Simulation summary

We ran rev-vdW-DF2 on Hf(NEtMe)4 adsorbed on Ru(0001), with a quarter layer of O in hcp hollows (2×2) (coverage 0.57 per nm², intact) (remark: not checked against measurements) and found that its adsorption energy (negative if bound) is -2.24 eV. We ran r²SCAN+rVV10 on SiCl4 adsorbed on bare Ir(111) (coverage 0.98 per nm², intact) (remark: this method missed its lab check; at best metastable, as a reacted form is lower in r2SCAN+rVV10) and found that its adsorption energy (negative if bound) is -1.07 eV. When clean anatase TiO2(101) with adsorbed Co(CO)3(NO) (non-dissociative adsorption, θ = 0.86 nm⁻²) is calculated with HSE06-D3//r²SCAN+rVV10 (remark: not checked against measurements), the adsorption energy (negative if bound) is -0.76 eV. When PH3 adsorbed on a free monolayer of WSe2 (coverage 0.66 per nm², intact) is calculated with RPBE-D3//r²SCAN+rVV10 (remark: not checked against measurements), the adsorption energy (negative if bound) is -0.21 eV. When Al/Co-terminated CoAl(110) with adsorbed CH2NH is calculated with optB88-vdW//rev-vdW-DF2 (remark: the same calculation in rev-vdW-DF2 missed its lab check), the adsorption energy (negative if bound) is -1.87 eV and the formation energy (against CH4(g), NH3(g) and H2(g)) is 0.48 eV. When SiCl4 on chlorinated monoclinic HfO2(-111) with 2.3 terminal and 6.9 bridging Cl per nm² (non-dissociative adsorption, θ = 0.76 nm⁻²) is calculated with RPBE-D3//r²SCAN+rVV10 (remark: not checked against measurements), the adsorption energy (negative if bound) is -0.35 eV. We ran r²SCAN+rVV10 on O2 adsorbed on α-cristobalite SiO2(101) with 2.4 OSiMe3 and 2.4 OH per nm² (coverage 0.61 per nm², intact) (remark: not checked against measurements; one of several forms of this termination; at best metastable, as a reacted form is lower in r2SCAN+rVV10) and found that its adsorption energy (negative if bound) is -0.21 eV. When CO on clean Mo(110) (non-dissociative adsorption, θ = 0.89 nm⁻²) is calculated with RPBE (remark: the same calculation in r2SCAN+rVV10 missed its lab check), the adsorption energy (negative if bound) is -1.48 eV. When SiH4 adsorbed on the clean GaP(110) surface (non-dissociative adsorption, θ = 0.80 nm⁻²) is calculated with RPBE-D3//r²SCAN+rVV10 (remark: the same calculation in r2SCAN+rVV10 missed its lab check), the adsorption energy (negative if bound) is -0.28 eV. When O3 adsorbed on hydroxylated bixbyite Y2O3(111), with 3.1 bridging OH per nm² (coverage 0.52 per nm², intact) is calculated with HSE06-D3//r²SCAN+rVV10 (remark: not checked against measurements; the gap nearly closes, so it's sensitive to the cell and method), the adsorption energy (negative if bound) is -1.09 eV. When H2O adsorbed on Si-terminated IrSi(011) (axes b < a < c) is calculated with rev-vdW-DF2 (remark: this method missed its lab check), the adsorption energy (negative if bound) is -0.73 eV. When N(CH3)3(ads) on Co(0001) is calculated with r²SCAN+rVV10//rev-vdW-DF2 (remark: the same calculation in rev-vdW-DF2 missed its lab check), the adsorption energy (negative if bound) is -1.21 eV and the formation energy (against CH4(g), NH3(g) and H2(g)) is 1.75 eV. We ran ωB97M-V//r²SCAN+rVV10 on SiMe4 adsorbed on β-Si3N4(0001) with 6.0 NH2 and 6.0 NH per nm² (non-dissociative adsorption, θ = 0.67 nm⁻²) (remark: not checked against measurements) and found that its adsorption energy (negative if bound) is -0.45 eV. When Mo(CO)6 adsorbed on TiN(111), with a full layer of NH in the places of the next N (coverage 1.08 per nm², intact) is calculated with RPA@PBEsol//r²SCAN+rVV10 (remark: not checked against measurements; an idealized termination), the adsorption energy (negative if bound) is -0.26 eV. When TiCl4 adsorbed on the clean IrO2(110) surface (non-dissociative adsorption, θ = 0.83 nm⁻²) is calculated with rev-vdW-DF2 (remark: the same calculation in r2SCAN+rVV10 missed its lab check; may include a relaxation of the slab itself; partly dissociated, with a bond stretched by over 18%; the thin slab distorts; at best metastable, as a reacted form is lower in r2SCAN+rVV10), the adsorption energy (negative if bound) is -1.94 eV. When SiH3CH3* on NiSi(010) (Ni/Si termination, cell with b < a < c) is calculated with rev-vdW-DF2 (remark: this method missed its lab check), the adsorption energy (negative if bound) is -0.89 eV and the formation energy (against CH4(g), SiH4(g) and H2(g)) is -0.64 eV. We ran r²SCAN+rVV10 on C2H4 adsorbed on hydroxylated α-Al2O3(0001) with 15.3 × 10¹⁴ bridging OH per cm² (non-dissociative adsorption, θ = 0.73 nm⁻²) (remark: not checked against measurements) and found that its adsorption energy (negative if bound) is -0.32 eV. We ran r²SCAN+rVV10 on the Hacac(enol)/clean In0.5Ga0.5As(110) adsorption system (non-dissociative adsorption, θ = 0.69 nm⁻²) (remark: this method missed its lab check; the alloy is an ordered stand-in) and found that its adsorption energy (negative if bound) is -1.09 eV. When TiI4 on Si(100)-(2×1) with each dimer atom capped by a single H (non-dissociative adsorption, θ = 0.85 nm⁻²) is calculated with rev-vdW-DF2//r²SCAN+rVV10 (remark: not checked against measurements), the adsorption energy (negative if bound) is -0.46 eV. We ran RPBE//rev-vdW-DF2 on Si3H8 on Si-terminated tetragonal MoSi2(112) with 12.1 preadsorbed O atoms per nm² (slab area 1.24 × 10⁻¹⁴ cm² per cell) (remark: the same calculation in rev-vdW-DF2 missed its lab check on clean surfaces; the surface itself rearranges; the layer has a lower arrangement that the search missed; may include a further rebuilding of the surface) and found that its adsorption energy (negative if bound) is 0.26 eV. We ran ωB97M-V//r²SCAN+rVV10 on MoF6 adsorbed on hydroxylated rutile SnO2(110), with 4.7 terminal OH and 4.7 bridging OH per nm² (coverage 0.78 per nm², intact) (remark: not checked against measurements; depends on the slab's thickness) and found that its adsorption energy (negative if bound) is -0.59 eV. We ran HSE06-D3//r²SCAN+rVV10 on SiMe3Cl adsorbed on bare hexagonal La2O3(0001) (non-dissociative adsorption, θ = 0.83 nm⁻²) (remark: not checked against measurements; at best metastable, as a reacted form is lower in r2SCAN+rVV10) and found that its adsorption energy (negative if bound) is -0.79 eV. We ran rev-vdW-DF2 on MeNH2 adsorbed on bare W(110) (non-dissociative adsorption, θ = 0.88 nm⁻²) (remark: the same calculation in r2SCAN+rVV10 missed its lab check) and found that its adsorption energy (negative if bound) is -1.39 eV. When pyrrole adsorbed on bare Cu(111) (non-dissociative adsorption, θ = 1.14 nm⁻²) is calculated with vdW-DF2 (remark: the same calculation in r2SCAN+rVV10 missed its lab check), the adsorption energy (negative if bound) is -0.47 eV. We ran r²SCAN+rVV10 on SiCl4 on amorphous InGaZnO4 with 6.9 OH/nm² (non-dissociative adsorption, θ = 0.86 nm⁻²) (remark: not checked against measurements; one small patch, and a learned potential made the glass; the surface is metastable, as it has a lower form; at best metastable, as a reacted form is lower in r2SCAN+rVV10) and found that its adsorption energy (negative if bound) is -1.26 eV. We ran r²SCAN+rVV10 on SiMe4 adsorbed on a free sheet of graphene (non-dissociative adsorption, θ = 0.77 nm⁻²) (remark: not checked against measurements) and found that its adsorption energy (negative if bound) is -0.33 eV. When 1,3-dimethylimidazol-2-ylidene adsorbed on bare RuO2(110) (non-dissociative adsorption, θ = 0.85 nm⁻²) is calculated with rev-vdW-DF2 (remark: the same calculation in r2SCAN+rVV10 missed its lab check), the adsorption energy (negative if bound) is -3.01 eV. When SiCl4 adsorbed on Cl-terminated Ge(111), with one Cl on each top Ge atom (non-dissociative adsorption, θ = 0.80 nm⁻²) is calculated with HSE06-D3//r²SCAN+rVV10 (remark: not checked against measurements), the adsorption energy (negative if bound) is -0.36 eV. We ran ωB97M-V//r²SCAN+rVV10 on atomic O adsorbed on bare 4H-SiC(11-20) (coverage 0.93 per nm²) (remark: the same calculation in r2SCAN+rVV10 missed its lab check; a bond of the surface opens) and found that its adsorption energy (negative if bound) is -5.17 eV and its adsorption energy (against half a free O2 molecule) is -2.49 eV. When Co(CO)4 adsorbed on silicon-terminated CoSi2(111) after deposition of 16.1 at./nm² of silicon (slab area 1.12 × 10⁻¹⁴ cm² per cell) is calculated with RPBE//rev-vdW-DF2 (remark: the same calculation in rev-vdW-DF2 missed its lab check on clean surfaces), the adsorption energy (negative if bound) is -0.54 eV and the change in adsorption energy from the clean surface (positive if weaker) is 0.04 eV. We ran r²SCAN+rVV10 on BF3 adsorbed on the clean MgO(100) surface (non-dissociative adsorption, θ = 0.71 nm⁻²) (remark: not checked against measurements) and found that its adsorption energy (negative if bound) is -2.31 eV. When SiCl4 adsorbed on the clean GaN(10-10) surface (non-dissociative adsorption, θ = 1.01 nm⁻²) is calculated with r²SCAN+rVV10 (remark: not checked against measurements; at best metastable, as a reacted form is lower in r2SCAN+rVV10), the adsorption energy (negative if bound) is -0.65 eV.